First-principles data

formula & symmetry & functional & electron effective mass [m0] \\
\hline
KBaAs & P63/mmc & r²SCAN+rVV10 & 0.36 \\
RaNiO2 & Cmcm & r²SCAN+U & 1.60 \\
Bi(SO4)F & C2/m & r²SCAN & 0.67 \\
NaMn(AsO4)(CO3) & P21 & r²SCAN+U & 2.00 \\
NiPuCl6 & C2/m & r²SCAN+U+rVV10 & 27.00 \\
Sr2SnS4 & P21/c & r²SCAN+rVV10 & 0.43 \\
tetragonal CaTiO3 & I4/mcm & r²SCAN & 0.86 \\
KRuInH6 & P312 & r²SCAN & 0.82 \\
CsC3ON3 & P21/c & r²SCAN & 14.00 \\
K4NpTa3O12 & Im-3m & r²SCAN & 7.10 \\
C12H12Br2CuN2 & C2/c & r²SCAN+rVV10 & 18.00 \\
C10H8CoN2O6V2 & P-1 & r²SCAN+rVV10 & 12.00 \\
C19H14N4OS & P-1 & r²SCAN+rVV10 & 6.10 \\
KAg2PSe4 & I-42m & r²SCAN+rVV10 & 0.20 \\
Cs2PaNp3O12 & P-1 & r²SCAN & 5.50 \\
BaSr2MnO5 & I4/mcm & r²SCAN+U & 43.00 \\